Simulation summary

We ran RPBE//rev-vdW-DF2 on CN adsorbed on Ru(0001) already carrying 3.9 N adatoms per square nanometre (slab cell with a surface area of 1.02 nm²) (remark: the same calculation in rev-vdW-DF2 missed its lab check on clean surfaces; the search may have missed a lower arrangement of the layer) and found that its ΔEf (vs. CH4(g), NH3(g), H2(g)) is 2.89 eV and its weakening of adsorption relative to the clean surface (positive if weaker) is 0.59 eV.
We ran r2SCAN+rVV10//rev-vdW-DF2 on atomic O adsorbed on Mo(110) precovered with 1.1 PhEt per nm² (1.75 nm² cell, PhEt: ethylbenzene) (remark: the same calculation in rev-vdW-DF2 missed its lab check on clean surfaces) and found that its formation energy (reference species: H2O(g), H2(g)) is -1.95 eV.
We ran r²SCAN on the O-site Cl dopant in low-density a-InGaZnO4 (4.75 g/cc) (Fermi level at the conduction band edge, reference states ½Cl2 and ½O2, oxygen site with original nearest neighbors Zn (2.06 Å) and In (2.07, 2.09 Å)) (remark: a learned potential made the glass; not checked against measurements; one site in one model; the ion has left its site, so it's more like an interstitial near a neutral vacancy) and found that its formation energy in charge state -1 is 1.07 eV.